An O atom (neighbours Ga at 1.88 Å (which has 4 O), Zn at 2.06 Å (6 O), Ga at 2.15 Å (5 O), In at 2.18 Å (5 O)) in amorphous InGaZnO4 (defect-free, quenched sample 7, 1 eV broadening, energy scale calibrated to ZnO's measured peak) was studied in r²SCAN with half a core hole (remark: not checked against measurements; a learned potential made the glass), where its O K-edge XANES peak height (absolute cross section, peak 1 of 5) equals 1.12 Mb, its σ_abs at O K-edge peak 2 of 5 equals 0.84 Mb, its O K-edge XAS peak height (absolute cross section, 3rd of 5 peaks) equals 0.82 Mb, its O K-edge absorption cross section at the 4th of 5 peaks equals 0.79 Mb and its O K-edge absorption cross section at the 5th of 5 peaks equals 0.41 Mb.